First-principles data

compound & case & functional & remark & initial-state O 1s binding-energy shift (relative to its element's mean in the defect-free film) [eV] & initial-state O 1s binding-energy shift (relative to the same atom without the defect) [eV] \\
\hline
amorphous InGaZnO$_{4}$ generated with a cooling rate of 3 K/ps & O atom (bonded to 3 In; 3.21 Å from the defect) at interstitial H (charge -1; as H on metal; nearest metals Zn at 1.7 Å, Zn at 1.9 Å, In at 2.2 Å, Ga at 2.7 Å and Ga at 3.1 Å) & r2SCAN & not checked against measurements; a learned potential made the glass; usually not the lowest form at this charge; includes a lasting rearrangement of the glass; without the cell's charged background, about 0.2 eV higher per unit of positive charge; with the core hole its sign may differ & -0.41 & 0.02 \\